First-principles data

r²SCAN+rVV10 run on vitreous La2Si2O7, reaction La-O + HBr → La-Br + H-O of one molecule with one La-O bond, at one 2.4 Å bond picked for a low transition state, with the attacked La bonded to 9 O, and the leaving O to 1 Si and 2 La at angles of 103° and 134° to the bond, before the molecule comes (remark: a learned potential made the glass) finished: Bader charge on La at the site of attack = 2.23 e, net Bader charge on the departing O = -1.54 e
r²SCAN on HSE06 geometries run on α-Al2O3, (F_{O}–Zr_{Al}) defect complex, charge +1, spin 1/2, about C1 symmetry, nucleus: F with 2 Al at 1.79 to 1.98 Å and 1 Zr at 2.12 Å, part of the defect, 2.12 Å from the atom with the most spin finished: ∫(ρ↑ − ρ↓) dV over the atom's Voronoi cell = 0.079 electrons